r2SCAN predicts that monoclinic WO$_{3}$ in P2$_{1}$/c, monoclinic (remark: doubtful) has an average nearest-neighbour interatomic distance of 1.788 Å and a d$_{min}$(W–any atom) of 1.756 Å.
PBEsol gives In2GeSiO7 in Cm (+1.5% shear strain between [100] and [010]) an average nearest-neighbour interatomic distance of 1.764 Å, a shortest O–neighbor distance in the first coordination shell of 1.613 Å and a maximum distance from O to its first-shell neighbors of 1.761 Å.